Simulation summary

a single Sb adatom on bare WC(0001), ending in W by r2SCAN+rVV10 → nearest-neighbor W distance at the lowest-energy site 2.68 Å, adsorption height at the most stable site, measured from the clean surface's topmost atom 2.21 Å, Bader charge in the most favourable adsorption site -0.34 e, Hirshfeld spin moment (absolute value) of the adsorbed atom at its global-minimum adsorption site 0.00 μ_B
monoclinic zirconium(IV) oxide, Ti_Zr–Ca_Zr complex, charge -1, spin 1/2, about C1 symmetry, nucleus: O with 3 Zr at 2.16 to 2.20 Å and 1 O at 2.17 Å, with the most spin by HSE (remark: this charge is never the stable one) → p-projected spin magnetization within the atom's PAW sphere 0.498 electrons
wurtzite aluminium nitride, N_i–N_i complex, charge -1, spin 1/2, about C1 symmetry, nucleus: Al with 5 N at 1.90 to 2.00 Å, 1.91 Å from the atom with the most spin by DD-PBE0 on HSE06 geometries (remark: the isotropic part lacks core polarization) → isotropic ²⁷Al HFCC 10.1 MHz, ²⁷Al anisotropic hyperfine constant b (A∥ = a + 2b) 3.90 MHz
solid In2(C2H6NO)2(Et)4 (C2H6NO has SMILES NCC[O-]), hypothetical P21/c molecular crystal with 2 formula units in the primitive cell, packing taken from the Al analog by rev-vdW-DF2 → density ρ 1.694 g/cm³, lattice parameter along the unique axis 10.194 Å, wavenumber of the lowest-lying optical phonon at the Brillouin zone center 7 cm^-1
InGaZnO4 (amorphous, low density, 5.53 g/cm³), O atom (bonded to 1 In, 1 Ga and 1 Zn; 2.65 Å from the defect) at two interstitial H from a split H2 (charge 0; as one H on metal and a hydroxyl; the metals nearest to either H are Zn at 1.6 Å, Ga at 2.4 Å, Zn at 2.5 Å, Ga at 2.6 Å and Zn at 2.7 Å) by HSE06 on r2SCAN geometries (remark: such values missed their lab check; a learned potential made the glass) → ¹⁷O quadrupole coupling C_Q (eQV_zz/h) -4.62 MHz
aqueous cleavage of the Ga-O bond of Ga(OH)2(H2O)-OZn(OH)(H2O)2 (a cluster model of an oxide of In, Ga, Zn or Sn, such as IGZO or ITO) by HF with H3O⁺, 3 additional explicit water molecules, 1 M preassociated etchant, incoming ligand binds to the metal first by ωB97M-V/SMD//B3LYP-D4 (remark: this method missed its lab check; a structure keeps a stray imaginary mode; includes the metal's uptake of water; the metal may hold too few waters; forms with a further bridge, which can be much lower, were left out) → Gibbs free energy of the product complex relative to the separated reactants at 25 °C -99.0 kJ/mol
pristine (010) facet of Pnma NiSi (smallest lattice constant b), surface Ni atom (bonded to 6 Si, and to Nb of the adsorbate; 1.3 Å below the adsorbate-free surface's top heavy atom; one of 2 alike) beside reacted NbCl5 (split into Cl3Nb (on Ni and Si), Cl (on Si) and Cl (on Ni and Si)), adsorbate coverage of 0.89 per nm² by RPBE ΔSCF on r2SCAN+rVV10 geometries (remark: its lab check passed, but had no case like this; the thin slab distorts; the surface is metastable, as it has a lower form; its calibration, in a metal, may not carry over; other products may be lower) → binding energy of the Ni 2p3/2 photoemission line (zero at the Fermi level, calibrated using one measured line) 853.11 eV
amorphous Ga-Zn mixed oxide with a molar Ga-to-Zn ratio of 1:5, O atom (bonded to 4 Zn; to 5 Zn without the defect; 3.05 Å from the defect) at interstitial H (charge -1; as a hydroxyl; nearest metals Zn at 2.4 Å, Zn at 2.6 Å, Zn at 2.7 Å, Zn at 2.7 Å and Zn at 2.7 Å) by HSE06 on r2SCAN geometries (remark: such values missed their lab check; a learned potential made the glass; metals trap two of the electrons, and in HSE06 such forms are almost never as stable as charge +1; includes a lasting rearrangement of the glass) → ¹⁷O quadrupole coupling C_Q (eQV_zz/h) 2.83 MHz
shorted capacitor of monoclinic (P21/c) HfO2 (001) between O-ended IrO2(100) electrodes, 8 cation planes thick, clamped to the polar phase's lattice, twofold axis a along the polar phase's long axis, rutile IrO2 strained to fit the film, abrupt single-domain model by PBEsol on r2SCAN+rVV10 geometries (remark: not checked against measurements; the electrode is strained by up to 5.1%; an electrode reconstructed; the reference film became distorted at an interface) → change in the capacitor's total energy on going from the polar film to this phase -10 meV per formula unit, contribution of both interfaces and the field to the energy difference from the polar capacitor 0.42 J m-2
hexagonal Ru (elemental ruthenium) (P63/mmc, #194), Mn randomly substituted for Ru, 12.0 defects per 100 lattice sites, initialized ferromagnetically by GGA-PBEsol → density ρ 12.3 g/cm³, volume change relative to the perfect crystal with the same number of lattice sites (uncertainty at least 0.5 percentage points) -2.5 %
single Hf atom adsorbed on monolayer WSe2 by r2SCAN+rVV10 (remark: this method missed its lab check on metal adatoms; the adatom is metastable, as it's lower once it enters or rearranges the surface) → energy change on adsorbing an isolated atom on the surface (negative if bound) -1.757 eV
amorphous In-Ga-Zn oxide (In:Ga:Zn = 5:1:3), O atom (bonded to 3 In and 1 Zn; 2.70 Å from the defect) at an O vacancy holding two H (charge 0; as two H on metals; the missing O was bonded to 2 In, 1 Ga and 1 Zn; nearest metals Zn at 2.1 Å, Ga at 2.1 Å, In at 2.2 Å, In at 2.3 Å and In at 3.4 Å) by HSE06 on r2SCAN geometries (remark: such values missed their lab check; a learned potential made the glass) → ¹⁷O quadrupole coupling C_Q (eQV_zz/h) -4.23 MHz